* olivine-type LiScSiO4: r2SCAN calculated band gap E_g 5.29 eV